Calculated properties

PtZrS3Te (No. 156) | rVV10 | density of states within about 0.4 eV of the Fermi level: 0.272 states/eV per atom
Sr2CaV2O7 (Amm2) | GGA-PBEsol | density of states within about 0.4 eV of the Fermi level: 0.293 states/eV per atom
Mg2Pt6B (magnesium platinum boride) (No. 225), neutral Mg_Pt, 36-atom cell | SCAN+rVV10 | density of states within about 0.4 eV of the Fermi level: 0.320 states/eV per atom
Ba-Ca-La-Ag compound BaCa2LaAg4 (No. 166), neutral La_Ca, 32-atom cell | r²SCAN | density of states within about 0.4 eV of the Fermi level: 0.704 states/eV per atom
Sc-Ir-Al compound Sc2IrAl (No. 225), neutral V_Sc, 32-atom cell | r2SCAN+SOC | density of states within about 0.4 eV of the Fermi level: 0.491 states/eV per atom
SbTe5 (P2/m), neutral Te vacancy (next to 6 Te), 48-atom cell | r²SCAN | density of states within about 0.4 eV of the Fermi level: 0.430 states/eV per atom
In2AlSb3 (indium aluminum antimonide) (No. 59), neutral V_In (site 2 of 2), 24-atom cell | HSE12s | density of states within about 0.4 eV of the Fermi level: 0.332 states/eV per atom
TaZrHfTe4Se2 (No. 8) | r2SCAN+D3(BJ) | density of states within about 0.4 eV of the Fermi level: 0.380 states/eV per atom | energy of mixing from HfZrTaTe6 and HfZrTaSe6 in the Cm structure: 0.872 meV/atom
Ru-Ni-Cu-Al compound Ru2NiCuAl4 (No. 8), Fe_Ni, 1 in 4 | GGA-PBEsol | density of states within about 0.4 eV of the Fermi level: 0.401 states/eV per atom
In3Al5N6P2 (P3m1), Zn substituting for Al (site 2 of 5), 1 in 15 | HISS | density of states within about 0.4 eV of the Fermi level: 0.045 states/eV per atom
RuSn2 (I4/mcm), Pt substituting for Ru, 1 in 8 | GGA-PBEsol | density of states within about 0.4 eV of the Fermi level: 0.588 states/eV per atom
Pt8In2P (platinum indium phosphide) (No. 65), Sn_In, 1 in 6 | vdW-DF2 | density of states within about 0.4 eV of the Fermi level: 0.419 states/eV per atom